Calculations on K$_2$HF(10-10) (R-3m) (6.7 Å film) with r2SCAN+D4 yield a surface energy σ of 0.5 J/m^2. Calculations on Cl substituting for Br (next to 3 Na and 3 Sn) in a sheet of NaSnBr3 (1 in 12) with r2SCAN yield a conduction band minimum below the vacuum level of 3.8 eV.